{"formula": "elemental iron (Fe)", "sg": "Im-3m", "case": "decohesion at a (100) layer of silicon atoms substituting for iron, 3.22 Si atoms/nm² (1 per 4 primitive surface cells), charge-neutral supercell, cleaved between atomic layers 1.39 Å apart", "xc": "r2SCAN on rescaled PBEsol geometries", "remark": "not checked against measurements", "change in the work of rigid separation from the pure host value, per silicon atom [eV]": -0.08, "ideal cleavage strength (rigid separation, estimated at the opening where the PBEsol stress peaks) [GPa]": 31.4, "relative shift of the maximum traction from the pure-crystal value, estimated at the opening of maximum traction in PBEsol [%]": -2.5}